compound & functional & remark & result \\
\hline
surface reaction MoCl$_{4}$_ads → MoCl$_{3}$_ads + Cl_ads on single-crystal Mo(111) & rev-vdW-DF2 & it probably has a faster way to split; the saddle is mainly another motion than the bond's breaking; further bonds break past the saddle & d(Mo–Cl) at the transition state for the bond being cleaved 2.63 Å; ν‡ (magnitude of the imaginary frequency, fixed slab) 32 1/cm; transition-state net Bader charge of the adsorbate -1.53 e; ZPE correction to the forward barrier -0.01 eV \\
Cl loss from adsorbed MoO(NH)Cl$_{2}$ to give MoO(NH)Cl* and Cl* on β-Mo$_{2}$N(001) with Mo/N termination & rev-vdW-DF2 & the program warned about an electronic state & d(Mo–Cl) at the transition state for the bond being cleaved 3.29 Å; ν‡ (magnitude of the imaginary frequency, fixed slab) 88 1/cm; transition-state net Bader charge of the adsorbate -1.60 e; ZPE correction to the forward barrier -0.01 eV \\
the reaction MoCl4* + SiH3* → MoCl3* + SiH3Cl* on Si-terminated hexagonal MoSi2(10-11) & rev-vdW-DF2 & a much lower path may exist; further bonds break past the saddle & d(Mo–Cl) at the transition state for the bond being cleaved 2.45 Å; transition-state Cl–Si distance for the bond being formed 2.41 Å; ν‡ (magnitude of the imaginary frequency, fixed slab) 40 1/cm; transition-state net Bader charge of the adsorbate -1.05 e; ZPE correction to the forward barrier -0.02 eV \\